Simulation summary

## α-cristobalite SiO2(101) with 4.9 single silanols per nm², reaction O-H* + VCl4 → O-VCl3* + HCl (first ligand exchange), 1.63 nm² cell
HSE06-D3(BJ)//r²SCAN+rVV10 with a ωB97M-V cluster correction results
remark: r2SCAN+rVV10 missed its lab check on barriers
E$_a$ (relative to the adsorbed state): 0.73 eV
apparent barrier referenced to separated reactants: -0.02 eV
reverse barrier height with respect to the products in their adsorbed state: 0.46 eV
maximum uphill energy along the full pathway through desorption, from any state to any later one: 0.73 eV